DFT results

compound & space group & case & theory & remark & result \\
\hline
aqueous conversion of [ZnF(H2O)5]⁺ (octahedral, singlet) to [ZnF(H2O)3]⁺ (tetrahedral, singlet) & - & atom balance closed with H2O(liq) & LC-ωPBE-D3(BJ)/SMD//B3LYP-D4 with no outer waters & not checked against measurements & standard Gibbs energy change (ΔG°, 25 °C) 3.4 kJ mol⁻¹ \\
amorphous Al2O3 with 7.2 F atoms/nm² & - & surface Al atom (bonded to F and 3 O, and to C of the adsorbate; 1.4 Å below the adsorbate-free surface's top heavy atom) beside intact adsorbed AlEt3, 0.90 nm⁻² coverage & r²SCAN ΔSCF on r²SCAN+rVV10 geometries & its lab check passed, but had no case like this; one small patch, and a learned potential made the glass; the surface is metastable, as it has a lower form; partly dissociated, with a bond stretched by over 18%; its calibration, in a metal, may not carry over; a bond of the surface opens & BE(Al 2p3/2) relative to E_vac of the surface prior to adsorption (single-line experimental calibration) 80.87 eV \\
single niobium adatom on suspended monolayer InSe without defects & - & - & rev-vdW-DF2 on r²SCAN+rVV10 geometries & the same calculation in r2SCAN+rVV10 missed its lab check; the highest hop lies on one face, not in the crossing & saddle-point energy for permeation relative to the free atom -3.24 eV \\
gas-phase reaction W(C2Me2)(CO)5 → W(C2Me2)(CO)4 + CO & - & C2Me2: 2-butyne & a collision-limit estimate on ωB97M-V//PBE0-D3(BJ) & not checked against measurements & log10 k_∞ (s⁻¹), upper bound, 200 °C 10.4; log10 k_∞ (s⁻¹), upper bound, 300 °C 11.6; log10 k_∞ (s⁻¹), upper bound, 400 °C 12.4 \\
GeRhY & Pnma, no. 62 & relaxed using the r2SCAN functional, b the shortest axis and c the longest & r²SCAN+SOC + Boltzmann transport with a constant relaxation time & the same calculation in r2SCAN missed its lab check on Hall coefficients for a constant mean free path & low-field Hall coefficient R_0 for H ∥ a at T = 295 K 2.77 ×10⁻¹⁰ m³/C; ordinary Hall effect (OHE) coefficient in a weak b-axis magnetic field at 295 K (negative for electrons) 2.49 ×10⁻¹⁰ m³/C; normal Hall coefficient at 295 K in a weak magnetic field parallel to c (negative for n-type conduction) -2.89 ×10⁻¹⁰ m³/C; ordinary ⟨R_H⟩ (295 K, B → 0, orientation average) 0.789 ×10⁻¹⁰ m³/C \\
Pmn21-HfO2 (polar orthorhombic) as a freestanding (110) slab 5 cation layers thick & - & Miller indices referred to a 3.4 × 5.1 × 3.8 Å cell, 2 H2O adsorbed per 47 Å² surface cell on each side & r²SCAN+rVV10 & not checked against measurements; sensitive to the arrangement of H & abs. face-to-face vacuum-level offset 0.03 eV; Δ(E_vac − E_VBM) relative to the bare film (bulk VBM, mean of the two faces) -0.35 eV \\
amorphous multicomponent oxide with In, Ga and Zn cations in a mole ratio of 3:1:2 & - & O atom (bonded to 3 In and 1 Zn at 2.08 to 2.26 Å), melt-quench model no. 3, without defects & r²SCAN with semicore states & such values missed their lab check; a learned potential made the glass & ¹⁷O quadrupolar coupling constant C_Q -2.73 MHz \\
β-Ga2O3 (C2/m) with Mo on 8.33% of the Ga sites (3.2×10²¹ cm⁻³) & - & periodic array of neutral dopants, site beside 6 O, at the undoped r2SCAN lattice, no spin-orbit coupling & r2SCAN meta-GGA & not checked against measurements; one dopant per cell can't show mixed charge states & number of free charge carriers in the host bands per impurity atom 0.00 \\
non-crystalline SiO2 with 4.1 surface OH groups per square nanometer & - & reaction O-H* + SiH2I2 → O-SiHI2* + H2, supercell area of 1.45 nm² & r²SCAN+rVV10 & this method missed its lab check on barriers; one patch of a glass that a learned potential made; the slab has a lower form & E_TS − E_IS, with the adsorbed state as initial state (IS) 1.31 eV; saddle-point energy relative to the isolated reactants 0.62 eV \\
gas-phase dissociation CdMe → Cd + CH3 & - & - & B2GP-PLYP-D3(BJ)//ωB97X-D3(BJ) & not checked against measurements & energy required to break the bond at T = 0 K 0.35 eV \\
Mo(110) surface with a 1/2 ML (2×1) oxygen overlayer in threefold sites & - & C atom (bonded to 3 C) of intact adsorbed benzaldehyde, 0.89 nm⁻² coverage & RPBE ΔSCF on r²SCAN+rVV10 geometries & its lab check passed, but had no case like this & C 1s XPS peak position on a Fermi-referenced binding-energy scale calibrated with one measured line 284.09 eV \\
the antiphase boundary on (1 1 0) with displacement vector 1/2[1 -1 1] in CsCl-type ScAl & - & - & RPBE & not checked against measurements & anti-phase boundary energy 0.316 J/m^2 \\